Simulation summary

We ran optB88-vdW on a (11-20)-oriented surface of trigonal Zn2SrAs2 [P-3m1] (6.4 Å film) (remark: doubtful: it includes the strain energy of another functional's geometry) and found that its surface energy σ is 0.80 J m-2.
When the Sb_Pb defect in rock-salt PbSe [Fm-3m] (1 in 16) is calculated with MACE-MPA-0 (machine-learned potential), the ΔE_sub is 0.91 eV.
Experimentally, FeTe (P4/nmm) has an ordered moment of 2.3 μB (for Fe, approximate). When beta-FeTe is calculated with HSE, the highest spin magnetic moment among all atomic sites is 2.985 μB.
We ran AM05 on a (110)-oriented surface of cubic CdAu2Ca [Fm-3m] (7.3 Å film) and found that its surface energy σ is 0.91 J m-2.
We ran revPBE on a (100)-oriented surface of orthorhombic ordered W0.5Mo0.5 [Cmmm] (9.4 Å film) (remark: doubtful: it includes the strain energy of another functional's geometry) and found that its surface energy σ is 3.46 J m-2.
We ran GGA-PBEsol on the Zn_S^{×} defect in tetragonal ordered Cd0.5Zn0.5S [P-4m2] (32-atom cell, from the pure elements) and found that its formation enthalpy is 3.99 eV.
When orthorhombic Ga2Tl2SeTeS2 [Pma2] is calculated with r²SCAN (remark: doubtful: it includes the strain energy of another functional's geometry), the formation energy is -0.62 eV atom⁻¹.
We ran r²SCAN+D3(BJ) on a (110)-oriented surface of monoclinic ordered Zr0.5Ti0.5O2 [C2/m] (7.4 Å film) (remark: doubtful: it includes the strain energy of another functional's geometry) and found that its surface energy σ is 0.95 J m-2.
We ran GGA-PBEsol on the Sn_In defect (site 2 of 5) in monoclinic ordered InP0.2As0.8 [Cm] (1 in 15) and found that its lattice constant a is 7.465 Å, its cell length b is 4.304 Å, its lattice parameter c is 17.55 Å, its avg. dopant–NN distance (4 neighbors) is 2.661 Å and its ΔV/V (per-atom volumes) is 0.790 %.
We ran GGA-PBEsol on a 2D sheet of MoW2S4Se2 (remark: doubtful) and found that its valence band maximum below the vacuum level is 5.83 eV.
We ran PBE+D3(BJ) on the V_Mo^{×} defect (site 1 of 4) in trigonal ordered MoS1.75Se0.25 [P3m1] (48-atom cell) and found that its average outward movement of the atoms coordinating the defect site is -0.009 Å and its greatest distance moved by any host atom is 0.033 Å.
We ran r²SCAN+D3(BJ) on Bi substituting for W (next to 3 S and 3 Se) in W2SSe3 [P3m1] (1 in 8) and found that its ΔE_sub is 5.29 eV.